Calculated properties

An O atom (neighbours Ga at 1.87 Å (which has 5 O), In at 2.08 Å (6 O), In at 2.14 Å (5 O); 2.56 Å from the defect) at an O vacancy (charge 0; the missing O was bonded to 3 In and 1 Zn; nearest metals In at 1.7 Å, In at 2.1 Å, Zn at 2.3 Å, In at 2.4 Å and Zn at 3.3 Å) in amorphous In-Ga-Zn oxide (In:Ga:Zn = 4:1:1) was studied in r2SCAN ΔSCF (remark: not checked against measurements; a learned potential made the glass; it may ionize in a larger cell), where its ΔE_B(O 1s) with respect to the pristine-film O average equals 0.27 eV. An O atom (bonded to 2 Ga at 1.79 to 2.01 Å and 1 Zn at 1.95 Å; 3.5 Å from the defect's centre; 1.5 Å into the amorphous In3GaZn2O8 from the interface) at an O vacancy (charge +2; 0.1 Å into the amorphous In3GaZn2O8 from the interface) in a stack of amorphous Al2O3 on amorphous In3GaZn2O8 was studied in PBEsol ΔSCF on HSE06 geometries (remark: atoms' shifts narrowly missed their lab check; one small model of the interface; includes a wider rearrangement of the stack; atoms move off their sites), where its O 1s XPS peak shift toward higher binding energy from the average position inside the amorphous In3GaZn2O8 before the defect is introduced equals 0.58 eV, its O 1s binding energy shift due to initial-state effects, relative to the line averaged over the interior of the amorphous In3GaZn2O8 before the defect is introduced equals 0.28 eV and its ΔBE(O 1s), final-state component, w.r.t. avg. BE inside defect-free a-In3GaZn2O8 equals 0.30 eV. Within r2SCAN ΔSCF on HSE06 geometries, an O atom (bonded to 3 Si at 1.82 to 1.83 Å; 5.0 Å from the defect's centre; 3.3 Å into the amorphous SiO2 from the interface) at an O vacancy (charge +2; 0.5 Å into the monoclinic HfO2 from the interface) in a stack of monoclinic HfO2(001) on amorphous SiO2 (remark: atoms' shifts narrowly missed their lab check; one small model of the interface; atoms move off their sites; includes this model's interface dipole; not converged with the cell's size) is found to have an O 1s core-level shift relative to the mean binding energy inside the defect-free monoclinic HfO2 of 4.46 eV. An O atom (in C4H8O; bonded to C, and to 3 Ti of the surface) of reacted butanal (turned into C4H9O2 (with OH from the slab, on Ti)) on (111) face of TiN with a full O adlayer, one-third H-capped, occupying the positions of the missing next N layer (adsorbed at a surface density of 1.08 × 10¹⁴ per cm²) was studied in RPBE ΔSCF on r2SCAN+rVV10 geometries (remark: not checked against measurements; an idealized termination; other products may be lower), where its core-level O 1s binding-energy shift (relative to O bonded to C in gaseous butanal, after adding the adsorbate-free surface's work function) equals -3.24 eV. Within LAK ΔSCF on r2SCAN geometries, an O atom (neighbours Zn at 1.92 Å (which has 4 O), Zn at 2.08 Å (4 O), In at 2.16 Å (5 O), In at 2.28 Å (5 O); 3.24 Å from the defect) at an O vacancy (charge +2; the missing O was bonded to 1 In, 1 Ga and 1 Zn; nearest metals In at 2.6 Å, Zn at 2.7 Å, Zn at 2.8 Å, Ga at 2.9 Å and In at 3.1 Å) in InGaZnO4 quenched into the amorphous state at 270 K ps⁻¹ (remark: not checked against measurements; a learned potential made the glass; includes a lasting rearrangement of the glass; without the cell's charged background, about 0.2 eV higher per unit of positive charge) is found to have a ΔE_B(O 1s) with respect to the pristine-film O average of 0.19 eV. Within PBEsol ΔSCF on HSE06 geometries, an O atom (bonded to 1 C at 1.37 Å and 1 Si at 1.66 Å with an angle of 114°; bonded to the added C; 2.8 Å into the amorphous SiO2 from the interface) at interstitial C (charge +2; 3.9 Å into the amorphous SiO2 from the interface) in a stack of SiO2 on 4H-SiC(11-20) (remark: atoms' shifts narrowly missed their lab check; one small model of the interface; includes a wider rearrangement of the stack; not converged with the cell's size) is found to have a ΔE_B(O 1s) relative to the same atom in the defect-free system of 0.72 eV, an initial-state term of ΔE_B(O 1s) relative to the same atom in the defect-free model of 1.06 eV and a final-state (screening) contribution to the O 1s binding energy shift relative to the same atom in the defect-free structure of -0.34 eV. Within r2SCAN ΔSCF on HSE06 geometries, an O atom (bonded to 2 Al at 1.69 to 1.71 Å with an angle of 98°; 2.9 Å from the defect's centre; 5.1 Å into the amorphous Al2O3 from the interface at the Ga face (0001) of GaN) at an O vacancy (charge +2; 4.8 Å into the amorphous Al2O3 from the interface at the Ga face (0001) of GaN) in a stack of Al2O3/GaN(0001) interface (remark: atoms' shifts narrowly missed their lab check; one small model of the interface; the glass has partly ordered; includes a wider rearrangement of the stack) is found to have a ΔE_B(O 1s) relative to the same atom in the defect-free system of -0.45 eV. An O atom (bonded to 2 Si at 1.69 to 1.70 Å with an angle of 115°; 2.3 Å from the defect's centre; 2.1 Å into the amorphous Si3N4 from the interface) at a Si dangling bond (backed by three N) (charge 0; spin moment 1 μB; 2.3 Å into the amorphous Si3N4 from the interface) in a stack of SiO2 on Si3N4 (model 2) was studied in r2SCAN ΔSCF on HSE06 geometries (remark: atoms' shifts narrowly missed their lab check; one small model of the interface; the mean of any spin-split line), where its ΔE_B(O 1s) relative to the same atom in the defect-free system equals 0.00 eV. Within r2SCAN ΔSCF, an O atom (of a hydroxyl; neighbours In at 2.20 Å (which has 6 O), In at 2.29 Å (5 O); H at 0.982 Å; 0.98 Å from the defect) at interstitial H (charge -1; as a hydroxyl; nearest metals In at 2.5 Å, In at 2.6 Å, In at 2.6 Å, In at 2.7 Å and Zn at 3.4 Å) in amorphous In-Ga-Zn oxide (In:Ga:Zn = 5:1:3) (remark: a learned potential made the glass; it may ionize in a larger cell; metals trap two of the electrons, and in HSE06 such forms are almost never as stable as charge +1; includes a lasting rearrangement of the glass; without the cell's charged background, about 0.2 eV higher per unit of positive charge) is found to have a ΔE_B(O 1s) with respect to the pristine-film O average of 0.91 eV. Within HSE06 ΔSCF on r2SCAN geometries, an O atom (neighbours Zn at 1.87 Å (which has 4 O), Zn at 2.07 Å (4 O), In at 2.10 Å (5 O), Zn at 2.44 Å (5 O); 3.99 Å from the defect) at an O vacancy (charge 0; the missing O was bonded to 1 Ga and 2 Zn; nearest metals Ga at 1.5 Å, Zn at 1.7 Å, Zn at 1.7 Å, Zn at 3.4 Å and Zn at 3.4 Å) in amorphous InGaZnO_x (In/Ga/Zn molar ratio 1/1/4) (remark: not checked against measurements; a learned potential made the glass) is found to have a ΔE_B(O 1s) with respect to the pristine-film O average of -0.62 eV. Within r2SCAN ΔSCF, an O atom (bonded to 4 Hf at 2.12 to 2.31 Å; 4.3 Å into the monoclinic HfO2(010) from the electrode's outer plane) in a stack of Mo(110)/m-HfO2(010)/Mo(110) MIM structure with 5.6 added oxygen atoms per nm² (remark: atoms' shifts narrowly missed their lab check; one small model of the interface; the shift's zero is unsure by a few tenths of an eV) is found to have a ΔE_B(O 1s) relative to the m-HfO2(010) average taken 3–5.5 Å from the metal electrode of 0.32 eV. Within PBEsol ΔSCF on r2SCAN+rVV10 geometries, an O atom (in C3H9GeO3; bonded to C and Ge, and to Cu of the surface; one of 2 alike) of reacted Ge(OMe)4 (split into C3H9GeO3 (on Cu) and CH3O (on Cu)) on bare Cu(111) (coverage 1.14 per nm²) (remark: not checked against measurements; other products may be lower) is found to have a core-level O 1s binding-energy shift (relative to O bonded to C and Ge in gaseous Ge(OMe)4, after adding the adsorbate-free surface's work function) of -1.54 eV. An O atom (neighbours In at 2.01 Å (which has 4 O), In at 2.09 Å (5 O), In at 2.12 Å (5 O)) in amorphous InGaZnO_x (In/Ga/Zn molar ratio 2/1/1) (non-defective cell, melt-quench realization 1) was studied in HSE06 ΔSCF on r2SCAN geometries (remark: not checked against measurements; a learned potential made the glass), where its ΔE_B(O 1s) with respect to the pristine-film O average equals -0.09 eV. Within LAK ΔSCF on r2SCAN geometries, an O atom (bonded to 2 Al at 1.84 to 1.85 Å and 1 W at 2.17 Å; 3.1 Å from the defect's centre; 2.2 Å into the amorphous Al2O3 from the electrode's outer plane) at Al on W's site (in the electrode's outer plane) in a stack of metal-insulator-metal stack (amorphous Al2O3, W(110) electrodes, O excess of 6.2 atoms/nm²) (remark: atoms' shifts narrowly missed their lab check; one small model of the interface; the stack has a lower, rebuilt form; includes a wider rearrangement of the stack; the shift's zero is unsure by a few tenths of an eV) is found to have an O 1s binding energy minus its average over sites 3 to 5.5 Å from the metal in amorphous Al2O3 without the defect of -1.62 eV. Within PBEsol ΔSCF on r2SCAN+rVV10 geometries, an O atom (bonded to H and C; donating an H bond to O) of intact adsorbed acetic acid on OH-terminated m-ZrO2(-111) (4.5 bridging OH nm⁻²) (adsorbed at a surface density of 0.75 × 10¹⁴ per cm²) (remark: not checked against measurements; at best metastable, as a reacted form is lower; a bond of the surface opens) is found to have an O 1s core-electron binding energy shift (ΔCEBE) relative to the O with bonded neighbours H and C in AcOH vapour of -2.53 eV. Zirconium substituting for silicon complexed with a vacant oxygen site in α-quartz SiO2 (charge +2, atom: O with 3 Si at 1.77 to 1.84 Å, 1.8 Å from the defect) was studied in PBEsol ΔSCF on r2SCAN geometries (remark: such values missed their lab check; an unsure alignment), where its O 1s XPS chemical shift relative to the defect-free host equals 3.32 eV. Within r2SCAN ΔSCF on r2SCAN+rVV10 geometries, an O atom (bonded to H and C; accepting an H bond from O, donating an H bond to O) of intact adsorbed tBuCOOH on a-Al2O3 (7.2 OH/nm²) (adsorbed at a surface density of 0.90 × 10¹⁴ per cm²) (remark: not checked against measurements; one small patch, and a learned potential made the glass; the surface is metastable, as it has a lower form) is found to have a core-level O 1s binding-energy shift (relative to O bonded to H and C in gaseous tBuCOOH) of -0.68 eV, an initial-state part of the O 1s shift (relative to O bonded to H and C in gaseous tBuCOOH) of 0.73 eV and a final-state (screening) part of the O 1s shift (relative to O bonded to H and C in gaseous tBuCOOH) of -1.41 eV. An O atom (in C2H4O2; bonded to C, and to Si of the surface) of reacted acetic acid (inserted into a surface Si-Si bond) on (NH2 + H)/Si(100)-(2×1) (one pair per dimer, all NH2 on one side of the row) (adsorbed at a surface density of 0.85 × 10¹⁴ per cm²) was studied in PBEsol ΔSCF on r2SCAN+rVV10 geometries (remark: not checked against measurements; other products may be lower), where its ΔE_B(O 1s) relative to C-bonded O in AcOH gas equals -2.37 eV. An O atom (neighbours Ga at 1.91 Å (which has 5 O), In at 2.09 Å (4 O), In at 2.13 Å (5 O); 3.06 Å from the defect) at an O vacancy (charge 0; the missing O was bonded to 2 In and 1 Ga; nearest metals In at 1.8 Å, In at 2.3 Å, Ga at 3.0 Å, Ga at 3.1 Å and Ga at 3.3 Å) in indium gallium oxide (amorphous, 1 In per 1 Ga) was studied in LAK ΔSCF on r2SCAN geometries (remark: not checked against measurements; a learned potential made the glass), where its ΔE_B(O 1s) with respect to the pristine-film O average equals -0.56 eV. An O atom (bonded to 3 Hf at 2.08 to 2.27 Å; 2.3 Å from the defect's centre; 4.7 Å into the monoclinic HfO2(010) from the electrode's outer plane) at an O vacancy (4.3 Å into the monoclinic HfO2(010) from the electrode's outer plane) in a stack of monoclinic HfO2(010) between TiN(001) electrodes with 3.7 more O per nm² was studied in LAK ΔSCF on r2SCAN geometries (remark: atoms' shifts narrowly missed their lab check; one small model of the interface; includes a wider rearrangement of the stack), where its ΔE_B(O 1s) relative to the same atom in the defect-free system equals -0.04 eV. An O atom (neighbours Ga at 1.83 Å (which has 4 O), Ga at 1.92 Å (5 O), Ga at 1.93 Å (4 O)) in Ga2O3 in the amorphous phase (non-defective cell, melt-quench realization 2) was studied in HSE06 ΔSCF on r2SCAN geometries (remark: not checked against measurements; a learned potential made the glass), where its ΔE_B(O 1s) with respect to the pristine-film O average equals 0.24 eV. Within HSE06 ΔSCF on r2SCAN geometries, an O atom (neighbours Zn at 1.93 Å (which has 4 O), Ga at 2.03 Å (5 O), In at 2.16 Å (6 O); 3.89 Å from the defect) at an O vacancy holding one H (charge -1; as H on metal; the missing O was bonded to 1 In, 1 Ga and 1 Zn; nearest metals Zn at 1.8 Å, In at 2.3 Å, Ga at 2.8 Å, Zn at 3.2 Å and Ga at 3.5 Å) in amorphous In-Ga-Zn oxide (In:Ga:Zn = 1:3:2) (remark: not checked against measurements; a learned potential made the glass; metals trap two of the electrons, and in HSE06 such forms are almost never as stable as charge +1; includes a lasting rearrangement of the glass; without the cell's charged background, about 0.2 eV higher per unit of positive charge) is found to have a ΔE_B(O 1s) with respect to the pristine-film O average of -0.67 eV. Within RPBE ΔSCF on r2SCAN+rVV10 geometries, an O atom (bonded to 3 Al of the surface; one of 3 alike) of reacted O3 (split into 3 × O (on Al)) on bare Al(111) (coverage 0.91 per nm²) (remark: not checked against measurements; other products may be lower) is found to have an O 1s core-level shift vs. O-bonded O in gaseous O3 (adsorbate-free surface work function added to the binding energy) of -6.57 eV. An O atom (bonded to 3 Hf at 2.08 to 2.39 Å; 5.2 Å into the amorphous HfO2 from the SiO2/HfO2 interface nearest the channel's upper face) in a stack of HfO2/SiO2/Si(110) was studied in PBEsol ΔSCF on HSE06 geometries (remark: atoms' shifts narrowly missed their lab check; one small model of the interface; includes this model's interface dipole), where its O 1s BE shift (vs. mean line inside the a-SiO2 on top of the channel) equals -1.60 eV, its initial-state component of the O 1s binding-energy shift, referenced to the average peak position inside the a-SiO2 on the channel's top surface equals -0.23 eV and its final-state shift ΔE_final(O 1s) from the mean line inside the a-SiO2 on the upper channel surface equals -1.37 eV.